Computed values

compound & symmetry & system & theory & remark & result \\
\hline
LiCu₂Ge & Fm-3m, no. 225 & Fuchs–Sondheimer p = 0, no grain-boundary scattering, averaged over orientations & RPBE + a Boltzmann size-effect model & not checked against measurements; its bulk resistivity comes from a calculation that missed its lab check & 295 K resistivity of a 5 nm-thick film 17.7 μΩ cm; 295 K resistivity of a 10 nm-thick film 13.2 μΩ cm; 295 K resistivity of a 20 nm-thick film 10.7 μΩ cm; 295 K resistivity of a 50 nm-thick film 9.28 μΩ cm \\
ordered Sc₀.₁₂₅Al₀.₈₇₅N & Cm, no. 8 & interstitial Ti atom (Tiᵢ), chemically ordered alloy & HSE06 & a lower state may be missing; less sure for a partly filled d or f shell; a charge may not be stable; the host's gap may be too narrow; this method missed its lab check & (3−/0) level relative to the valence band maximum 5.13 eV; (3−/0) level's depth below the conduction band minimum 0.25 eV \\
L10 PtZn & - & r2SCAN-relaxed structure & r²SCAN + SOC & - & Fermi velocity averaged over the Fermi surface 11.9 ×10⁵ m/s \\
hydrogen-passivated Si₀.₅Ge₀.₅(100)-2×1 surface (one H on each dimer atom) & - & C atom (in C5H9O2; bonded to H and 2 C) of reacted acetylacetone (enol) (turned into C5H9O2 (with H from the slab, on Si)), adsorbed at an areal density of 0.82/nm² & r²SCAN ΔSCF on r²SCAN+rVV10 geometries & one random arrangement of the alloy; other products may be lower & C 1s BE (vs. E_vac of the adsorbate-free surface, one-point calibration to experiment) 288.34 eV \\
amorphous Al2O3 with 7.2 OH per nm² & - & reaction MoCl5 → MoCl4* + Cl* at a full inhibitor layer of dichlorodimethylsilane (bound by SiMe2Cl2 + H* → SiC2H6Cl* + HCl; 3.6 per nm²), less one molecule per cell,, 1.11 nm² cell & r²SCAN+rVV10 & one patch of a glass that a learned potential made; the slab has a lower form & interatomic distance between the reacting molybdenum and oxygen atoms at the transition state 2.79 Å; interatomic distance between the reacting chlorine and aluminum atoms at the transition state 2.50 Å; interatomic distance between the reacting molybdenum and chlorine atoms at the transition state 2.35 Å; interatomic distance between the reacting oxygen and aluminum atoms at the transition state 1.81 Å \\
regular Si-Si bond near the interface of SiO2 on Si(001) under 1.5% biaxial compression & - & Δz = 1.5 Å into Si from interface 1, bonded to 1 O, 3 Si & HSE06 & one site in one model & net spin moment, q = 0 0.00 Bohr magnetons; shortest Si-Si distance across the vacancy in charge state 0 2.30 Å \\
amorphous InGaZnO4 of low density (4.75 g/cm³) & - & O atom (bonded to 1 In, 1 Ga and 1 Zn; 3.37 Å from the defect) at interstitial H (charge +1; as a hydroxyl; nearest metals Ga at 2.4 Å, In at 2.6 Å, Zn at 2.8 Å, Ga at 3.2 Å and Zn at 3.3 Å) & HSE06 on r²SCAN geometries & such values missed their lab check; a learned potential made the glass & nuclear quadrupole coupling constant C_Q of ¹⁷O 3.84 MHz \\
beta-Si₃N₄ (0001) (clean surface) & - & surface N atom (bonded to 2 Si, and to Si of the adsorbate; 0.2 Å below the adsorbate-free surface's top heavy atom) beside intact adsorbed SiCl4, adsorbed at an areal density of 0.67/nm² & HSE06 ΔSCF on r²SCAN+rVV10 geometries & its lab check passed, but had no case like this; the surface is metastable, as it has a lower form; at best metastable, as a reacted form is lower & N 1s BE (vs. E_vac of the adsorbate-free surface, one-point calibration to experiment) 403.79 eV; N 1s core-level shift with respect to the substrate line 1.14 eV \\
gaseous Ti(NH3) & - & name: amminetitanium & PBE0-D3(BJ)//ωB97X-D3(BJ) & not checked against measurements & vertical ionization energy 5.09 eV; IE_ad 5.09 eV \\
single gas-phase pair of neutral Fe and Rh atoms & - & for the lowest-energy unrestricted determinant found & scalar-relativistic r²SCAN & - & difference between the numbers of majority- and minority-spin electrons at 1.2 Å 1; difference between the numbers of majority- and minority-spin electrons at 1.3 Å 1; difference between the numbers of majority- and minority-spin electrons at 1.4 Å 3; difference between the numbers of majority- and minority-spin electrons at 1.5 Å 3; difference between the numbers of majority- and minority-spin electrons at 1.6 Å 3; difference between the numbers of majority- and minority-spin electrons at 1.8 Å 5 \\
(101) surface of α-cristobalite SiO₂ with a single-silanol density of 4.9 nm⁻² & - & C atom (in C8H8O2Ru; bonded to H, 2 C and Ru; one of 4 alike) of the adsorbed product of the step Ru(chd)(CO)3 → Ru(chd)(CO)2* + CO (chd = 1,3-cyclohexadiene), adsorbed at an areal density of 0.61/nm² & HSE06 ΔSCF on r²SCAN+rVV10 geometries & its lab check passed, but had no case like this; the product may have lower forms & C 1s BE (vs. E_vac of the adsorbate-free surface, one-point calibration to experiment) 289.79 eV \\
reaction Ru(cyclo[CCHCHCHCH])(Cp)* → Ru(Cp)* + cyclo[CCHCHCHCH]* on Ru(10-11) & - & - & rev-vdW-DF2 & this method missed its lab check & energy barrier for the surface reaction from the adsorbed initial state 0.61 eV \\
cyclic CH₂CH₂CH₂CHCH adsorbed on the Rh(211) surface & - & - & r²SCAN+rVV10//rev-vdW-DF2 & the same calculation in rev-vdW-DF2 missed its lab check on binding energies; the slab's lower magnetic state isn't used & harmonic free energy of adsorption at 10 Pa and 200 °C -0.90 eV; harmonic free energy of adsorption at 10 Pa and 300 °C -0.64 eV; harmonic free energy of adsorption at 10 Pa and 400 °C -0.37 eV \\
SiMe3(OMe) adsorbed on bare NiSi(010), in the setting Pnma, whose b is the shortest axis & - & non-dissociative adsorption, θ = 0.89 nm⁻² & r²SCAN+rVV10 & not checked against measurements; the thin slab distorts; the surface is metastable, as it has a lower form & adsorption energy (negative if bound) -1.08 eV \\
single-layer PtSe₂ stacked on polar single-layer CuInP₂Se₆ & - & √3×√3/1×1 supercell, twist angle 30°, polar layer strained to match, its polarization pointing toward PtSe₂, which is on its Cu side & HSE06-D3(BJ) on r²SCAN+rVV10 geometries & not checked against measurements & electric potential of the vacuum above relative to the vacuum below 0.167 V \\
adsorbate-free Si(100)-p(2×2) with tilted Si–Si dimers & - & etch step SOCl2(g) → Cl (on 1 Si) + SOCl (on 1 Si) (SOCl2 breaking its S-Cl bond), periodic slab with a lateral area of 1.18 nm² & HSE06-D3(BJ)//r²SCAN+rVV10 & its k-points omit Γ, so the gap may be too wide & computed thin-slab bandgap (before the etch step, surface states included) 0.80 eV; slab valence band maximum (VBM) including surface states, relative to vacuum, before reaction -5.50 eV; LUMO level of the slab before the etch step (E_vac = 0) -4.70 eV \\
gas-phase reaction GaMeF2 → GaF2 + Me & - & - & ωB97M(2)//PBE0-D3(BJ) & not checked against measurements & bond dissociation enthalpy (BDE) at 298 K 328.0 kJ mol⁻¹ \\
a-InGaZnO (In:Ga:Zn = 2:3:1) & - & O atom (bonded to 2 In and 1 Ga; 3.14 Å from the defect) at an O vacancy holding two H (charge +2; as one H on metal and a hydroxyl; the missing O was bonded to 2 In, 1 Ga and 1 Zn; nearest metals Ga at 1.8 Å, In at 2.2 Å, Zn at 2.5 Å, In at 2.5 Å and In at 3.6 Å) & LAK on r²SCAN geometries & such values missed their lab check; a learned potential made the glass & nuclear quadrupole coupling constant C_Q of ¹⁷O 4.95 MHz \\
regular Ge-O bond near the interface of GeO2 on Ge(001) & - & 1.4 Å into the amorphous GeO2 from interface 1, total charge 0, reaction: Ge-O + HF → Ge-F + H-O & r²SCAN & one path at one site in one model; may include a change elsewhere in the stack; the bonds that change differ from those named; more than one step, with one saddle converged; the reactants have a lower arrangement; only H's modes are counted, with one too many at the saddle; not checked against measurements & forward-barrier shift from zero-point motion with hydrogen 0.006 eV; ΔE_ZPE‡ (forward, D) 0.004 eV; ΔZPE of the reverse barrier with hydrogen -0.014 eV; change in reverse barrier height due to zero-point energy, D case -0.010 eV; ΔZPE of reaction for H 0.021 eV; reaction ZPE change, products minus reactants, with D 0.015 eV \\
Y,H-codoped monoclinic Hf₀.₅Zr₀.₅O₂ (P21/c) with Y on 3.12% of cation sites and H on 1.56% of anion sites & - & zero stress, one Zr₁₆Hf₁₅YO₆₃H special quasirandom structure (SQS) & r²SCAN+rVV10 & not checked against measurements & average ion-clamped dielectric constant ε∞ 4.72 \\
one Ir atom adsorbed on the W(110) slab with an applied equibiaxial tensile strain of 1.5% & - & - & r²SCAN+rVV10 & not checked against measurements & Ed (hopping, easiest direction) 0.893 eV \\
free-standing (100) film of 6 cation layers cut from body-centred tetragonal (P42/mnm) GaN & - & indexed using lattice parameters 5.5, 5.5 and 3.2 Å, 2×1 simulation cell, 2 H₂O per 35 Å² added to each of the two surfaces & PBEsol on r²SCAN+rVV10 geometries & the same calculation in r2SCAN+rVV10 missed its lab check & surface energy γ (mean of both faces, relative to the crystal and free H2O at 0 K) -0.47 J/m²; integral adsorption energy per H₂O, starting from the uncovered film (negative for exothermic uptake) -1.830 eV \\
gas-phase reaction BH2Me → BH + CH4 & - & - & CCSD(T)//PBE0-D3(BJ) & not checked against measurements & ΔH‡_298K for a single step 386.7 kJ mol⁻¹ \\
gaseous AlMe2(SiMe3) & - & name: dimethyl(trimethylsilyl)aluminium & CCSD(T)//ωB97X-D3(BJ) & not checked against measurements & vertical ionization energy 8.39 eV; IE_ad 7.58 eV; electron affinity (adiabatic) 0.35 eV; vertical photodetachment energy of the anion 1.00 eV \\